the 180° domain wall on (100) in tetragonal BaTiO3 (at -0.5% biaxial strain across the polar axis) was studied in HSE06 on r2SCAN+rVV10 geometries (remark: not checked against measurements; may not be converged with the cell's length), where its areal energy barrier for rigid domain-wall motion by one step equals 27.9 mJ/m².